DFT results

When the (0001) surface of MnFe4 (R-3m) (12.1 Å film) is calculated with GGA-PBEsol, the net magnetization is 1.89 μ_B/atom.

When MnRuRhSi (F-43m) is calculated with GGA-PBEsol, the net magnetization is 1.00 μ_B/atom.

When a freestanding sheet of monoclinic VTeSe$_{4}$ (C2/m) (4L) is calculated with rVV10, the net magnetization is 0.18 μ_B/atom.

We ran AM05 on monoclinic Zr-Mn-In compound ZrMnIn$_{3}$ (P2/m) (remark: not the ground state) and found that its net magnetization is 0.73 μ_B/atom.

We ran SOGGA on orthorhombic Pd-Ni compound Pd$_{2}$Ni(110) surface (Immm) (10.8 Å thick film) and found that its net magnetization is 0.53 μ_B/atom.

We ran r2SCAN+rVV10 on orthorhombic hafnium molybdenum oxide HfMoO$_{4}$(100) surface (Cmmm) (10.0 Å thick film) and found that its net magnetization is 0.33 μ_B/atom.

We ran BEEF-vdW on the (110) surface of NbCo2Ga (Fm-3m) (4.2 Å film) and found that its net magnetization is 0.00 μ_B/atom.

We ran HSE12s on BaPdMnGa (Cm) and found that its net magnetization is 1.08 μ_B/atom.

When the (101) surface of Fe8N (I4/mmm) (4.1 Å film) is calculated with HSE, the net magnetization is 2.69 μ_B/atom.

We ran r²SCAN on a film with its surfaces parallel to the (110) planes of Mn-Al compound MnAl$_{4}$ (slab thickness ca. 9 Å, Miller indices {210} referred to the underlying cubic lattice) and found that its net magnetization is 0.62 μ_B/atom.

When Ba2SnPbOs2O12 (C2) is calculated with HSE, the net magnetization is 0.11 μ_B/atom.

When tetragonal Ti-Mn-Cu-Ga compound TiMnCu$_{4}$Ga$_{2}$ (P4/mmm) is calculated with r²SCAN, the net magnetization is 0.54 μ_B/atom.

When the (10-10) surface of UPtIn (P-62m) (18.9 Å film) is calculated with LDA, the net magnetization is 0.73 μ_B/atom.

When a freestanding sheet of monoclinic Sb$_{2}$CrS$_{6}$ (C2/m) (1-layer-thick film) is calculated with HSE, the net magnetization is 0.23 μ_B/atom.

We ran MVS on ErAgTe2 (P-421m) and found that its net magnetization is 0.75 μ_B/atom.

We ran HSE on monoclinic Ca-Co-Ga compound Ca$_{3}$Co$_{4}$Ga$_{2}$(010) surface (C2/m) (4.1 Å thick film) and found that its net magnetization is 0.72 μ_B/atom.

When cubic Ni-Ga compound Ni$_{3}$Ga (Pm$\bar{3}$m) is calculated with GGA-PBEsol, the net magnetization is 0.18 μ_B/atom. As measured, Ni3Ga (Pm-3m) has a saturation moment per atom of 0.122 μB (doped with 1 at.% Fe; printed per Fe atom, magnetization).

We ran optPBE-vdW on tetragonal Co-Ni-Cu-Al compound CoNi$_{2}$Cu$_{2}$Al$_{5}$(110) surface (P4mm) (8.2 Å thick film) and found that its net magnetization is 0.03 μ_B/atom.

We ran r2SCAN+rVV10 on orthorhombic copper molybdenum oxide CuMoO$_{4}$(100) surface (Cmcm) (8.4 Å thick film) (remark: doubtful) and found that its net magnetization is 0.14 μ_B/atom.

When a (001) film of Cr2Rh5 (about 10 Å thick ({11-23} on the underlying hexagonal axes), with Au for the outermost Rh) is calculated with r²SCAN (remark: doubtful), the net magnetization is 0.60 μ_B/atom.

When hexagonal Pd-Ni compound PdNi$_{5}$(10$\bar{1}$0) surface (P$\bar{6}$2m) (3.8 Å thick film) is calculated with HSE12s, the net magnetization is 0.87 μ_B/atom.

When orthorhombic cobalt nickel boride Co$_{5}$Ni$_{3}$B$_{4}$ (Amm2) is calculated with GGA-PBEsol, the net magnetization is 0.34 μ_B/atom.

When rhombohedral strontium ruthenium oxide Sr$_{4}$RuO$_{6}$ (R$\bar{3}$c) is calculated with HSE, the net magnetization is 0.18 μ_B/atom.

When orthorhombic Rb$_{2}$VCl$_{3}$F(100) surface (Immm) (8.4 Å thick film) is calculated with HISS (remark: not the ground state), the net magnetization is 0.43 μ_B/atom.